DFT results

r2SCAN0 run on dolomite-type CaB₂SnO₆, V_Ca× center, supercell size: 40 atoms finished: calculated largest Eg near the Fermi energy = 5.427 eV, calculated HOMO-LUMO energy gap ΔEHL = 0.553 eV, M_tot per cell = 2 μ_B, maximum site-projected spin moment = 0.216 μ_B
DFT (PBEsol) run on Ag₂CO₃ (silver carbonate) (space group No. 11), Se_C center, 1 of 6 replaced finished: substitution energy E_sub = 2.06 eV
DFT (PBEsol) run on Ta₄Nb₄CN₃ (space group No. 156), Cᵢ× center, 48-atom supercell, referenced to the pure elements finished: energy of formation = -0.65 eV
r2SCAN meta-GGA run on Sr4IrO6 (space group R-3c), Te substituting for Ir, 1 in 4 finished: M_tot per cell = 1 μ_B, maximum site-projected spin moment = 0.307 μ_B
HSE12s run on WSSe (space group No. 51), sheet, 1-layer finished: conduction band minimum below the vacuum level = 3.71 eV
DFT (PBEsol) run on Pt₂BiTe₃ (space group No. 164), V_Te× center, 36-atom supercell, referenced to the pure elements finished: energy of formation = 2.08 eV
r2SCAN meta-GGA run on TiNb₈ (space group No. 139), Ta_Nb center (next to 6 Nb and 2 Ti), 1 of 24 replaced finished: unit-cell edge length a = 9.889 Å, unit cell dimension c = 3.297 Å, mean dopant–neighbour distance over the 8 closest atoms = 2.857 Å, relative variation of the volume per atom = 0.003 %
r2SCAN meta-GGA run on Ti₆WIr₅ (space group No. 65), V_Ir× center (site 3 of 3), supercell size: 36 atoms finished: DOS near EF (about ±0.4 eV) = 0.689 states/eV per atom